HSE06 run on germanium (Ge), interstitial O neighboring C at a substitutional site (O_{i}–C_{Ge}), most stable configuration of each charge state finished: lowest principal value of the elastic dipole (positive if it expands the crystal) (charge 0) = -10.8 eV, middle principal value of the elastic dipole (positive if it expands the crystal) (charge 0) = -10.2 eV, highest principal value of the elastic dipole (positive if it expands the crystal) (charge 0) = 0.5 eV
DD-r2SCAN run on monoclinic hafnium oxide, F substituting for O neighboring C substituting for O (F_{O}–C_{O}), most stable configuration of each charge state (remark: the pair may not be bound; the supercell may bias an open shell's anisotropy; not checked against measurements) finished: lowest principal value of the elastic dipole (positive if it expands the crystal) (charge +4, Fermi level at the valence band top) = -8.7 eV, middle principal value of the elastic dipole (positive if it expands the crystal) (charge +4, Fermi level at the valence band top) = 4.3 eV, highest principal value of the elastic dipole (positive if it expands the crystal) (charge +4, Fermi level at the valence band top) = 11.9 eV
HSE06 run on 4H-silicon carbide, vacant C site neighboring N substituting for C (Va_{C}–N_{C}), most stable configuration of each charge state (remark: not checked against measurements) finished: lowest principal value of the elastic dipole (positive if it expands the crystal) (charge 0) = -24.2 eV, middle principal value of the elastic dipole (positive if it expands the crystal) (charge 0) = -3.5 eV, highest principal value of the elastic dipole (positive if it expands the crystal) (charge 0) = 15.0 eV
r2SCAN run on wurtzite AlN (P63mc), interstitial K, in the lowest form on its migration path (remark: depends on the cell's size; a rival form or path lies close; not checked against measurements) finished: lowest principal value of the elastic dipole (positive if it expands the crystal) (charge +1, Fermi level at the valence band top) = 13.8 eV, middle principal value of the elastic dipole (positive if it expands the crystal) (charge +1, Fermi level at the valence band top) = 13.8 eV, highest principal value of the elastic dipole (positive if it expands the crystal) (charge +1, Fermi level at the valence band top) = 45.2 eV
DD-r2SCAN run on alpha-alumina, O self-interstitial (O_{i}), most stable configuration of each charge state (remark: the supercell may bias an open shell's anisotropy; not checked against measurements) finished: lowest principal value of the elastic dipole (positive if it expands the crystal) (charge +1, Fermi level at the valence band top) = 9.4 eV, middle principal value of the elastic dipole (positive if it expands the crystal) (charge +1, Fermi level at the valence band top) = 12.4 eV, highest principal value of the elastic dipole (positive if it expands the crystal) (charge +1, Fermi level at the valence band top) = 28.4 eV
HSE06 run on wurtzite gallium(III) nitride, Ga-site Tc, lowest formation energy configuration for each q (remark: not checked against measurements) finished: lowest principal value of the elastic dipole (positive if it expands the crystal) (charge 0) = 2.9 eV, middle principal value of the elastic dipole (positive if it expands the crystal) (charge 0) = 5.5 eV, highest principal value of the elastic dipole (positive if it expands the crystal) (charge 0) = 5.5 eV
HSE06 run on monoclinic gallium oxide, oxygen–gallium divacancy (Va_{O}–Va_{Ga}), most stable configuration of each charge state (remark: not checked against measurements) finished: lowest principal value of the elastic dipole (positive if it expands the crystal) (charge -1, Fermi level at the valence band top) = -12.5 eV, middle principal value of the elastic dipole (positive if it expands the crystal) (charge -1, Fermi level at the valence band top) = 1.8 eV, highest principal value of the elastic dipole (positive if it expands the crystal) (charge -1, Fermi level at the valence band top) = 6.5 eV
DD-r2SCAN run on silicon (Si), interstitial F neighboring S at a substitutional site (F_{i}–S_{Si}), most stable configuration of each charge state finished: lowest principal value of the elastic dipole (positive if it expands the crystal) (charge +1, Fermi level at the valence band top) = 0.0 eV, middle principal value of the elastic dipole (positive if it expands the crystal) (charge +1, Fermi level at the valence band top) = 0.3 eV, highest principal value of the elastic dipole (positive if it expands the crystal) (charge +1, Fermi level at the valence band top) = 20.8 eV
DD-r2SCAN run on monoclinic HZO (HfZrO4) (#7), interstitial H neighboring a vacant Zr site (H_{i}–Va_{Zr}), ordered phase of the alloy, minimum-energy defect configuration at each q (remark: not checked against measurements) finished: lowest principal value of the elastic dipole (positive if it expands the crystal) (charge -3, Fermi level at the valence band top) = 2.7 eV, middle principal value of the elastic dipole (positive if it expands the crystal) (charge -3, Fermi level at the valence band top) = 11.6 eV, highest principal value of the elastic dipole (positive if it expands the crystal) (charge -3, Fermi level at the valence band top) = 14.8 eV
HSE06 run on beta-silicon nitride, Pt substituting for Si (Pt_{Si}), most stable configuration of each charge state (remark: the supercell may bias an open shell's anisotropy; not checked against measurements) finished: lowest principal value of the elastic dipole (positive if it expands the crystal) (charge -1, Fermi level at the valence band top) = -0.7 eV, middle principal value of the elastic dipole (positive if it expands the crystal) (charge -1, Fermi level at the valence band top) = 13.3 eV, highest principal value of the elastic dipole (positive if it expands the crystal) (charge -1, Fermi level at the valence band top) = 24.5 eV
r2SCAN run on monoclinic IGZO (InGaZnO4) (#10), antisite Ga on the Zn sublattice (Ga_{Zn}), cation-ordered phase, lowest-total-energy configuration at each defect charge (remark: not checked against measurements) finished: lowest principal value of the elastic dipole (positive if it expands the crystal) (charge +1, Fermi level at the valence band top) = -2.4 eV, middle principal value of the elastic dipole (positive if it expands the crystal) (charge +1, Fermi level at the valence band top) = -1.5 eV, highest principal value of the elastic dipole (positive if it expands the crystal) (charge +1, Fermi level at the valence band top) = 3.7 eV
r2SCAN run on α-quartz silica, Cu substituting for Si (Cu_{Si}), most stable configuration of each charge state (remark: the supercell may bias an open shell's anisotropy; not checked against measurements) finished: lowest principal value of the elastic dipole (positive if it expands the crystal) (charge -2, Fermi level at the valence band top) = 0.5 eV, middle principal value of the elastic dipole (positive if it expands the crystal) (charge -2, Fermi level at the valence band top) = 1.3 eV, highest principal value of the elastic dipole (positive if it expands the crystal) (charge -2, Fermi level at the valence band top) = 6.6 eV
DD-r2SCAN run on cubic carbon (C) (#227), N at a substitutional site neighboring As at a substitutional site (N_{C}–As_{C}), most stable configuration of each charge state finished: lowest principal value of the elastic dipole (positive if it expands the crystal) (charge 0) = 9.8 eV, middle principal value of the elastic dipole (positive if it expands the crystal) (charge 0) = 32.5 eV, highest principal value of the elastic dipole (positive if it expands the crystal) (charge 0) = 66.2 eV
DD-r2SCAN run on monoclinic ZrO2 (P21/c), Ge on Zr's site next to interstitial O, in its lowest form at each charge (remark: the supercell may bias an open shell's anisotropy; not checked against measurements) finished: lowest principal value of the elastic dipole (positive if it expands the crystal) (charge +1, Fermi level at the valence band top) = -6.6 eV, middle principal value of the elastic dipole (positive if it expands the crystal) (charge +1, Fermi level at the valence band top) = 1.6 eV, highest principal value of the elastic dipole (positive if it expands the crystal) (charge +1, Fermi level at the valence band top) = 11.2 eV
r2SCAN run on cubic Sc2O3 (Ia-3), vacancy of O next to interstitial H, in its lowest form at each charge (remark: not checked against measurements) finished: lowest principal value of the elastic dipole (positive if it expands the crystal) (charge -1, Fermi level at the valence band top) = 1.6 eV, middle principal value of the elastic dipole (positive if it expands the crystal) (charge -1, Fermi level at the valence band top) = 2.7 eV, highest principal value of the elastic dipole (positive if it expands the crystal) (charge -1, Fermi level at the valence band top) = 5.5 eV
HSE06 run on bixbyite indium oxide, Ir substituting for In (Ir_{In}), most stable configuration of each charge state (remark: the supercell may bias an open shell's anisotropy; not checked against measurements) finished: lowest principal value of the elastic dipole (positive if it expands the crystal) (charge +2, Fermi level at the valence band top) = -5.7 eV, middle principal value of the elastic dipole (positive if it expands the crystal) (charge +2, Fermi level at the valence band top) = -3.5 eV, highest principal value of the elastic dipole (positive if it expands the crystal) (charge +2, Fermi level at the valence band top) = -1.1 eV
HSE06 run on hafnon (hafnium silicate), Ge substituting for Hf (Ge_{Hf}), most stable configuration of each charge state (remark: the supercell may bias an open shell's anisotropy; not checked against measurements) finished: lowest principal value of the elastic dipole (positive if it expands the crystal) (charge +1, Fermi level at the valence band top) = -16.3 eV, middle principal value of the elastic dipole (positive if it expands the crystal) (charge +1, Fermi level at the valence band top) = -12.1 eV, highest principal value of the elastic dipole (positive if it expands the crystal) (charge +1, Fermi level at the valence band top) = 2.1 eV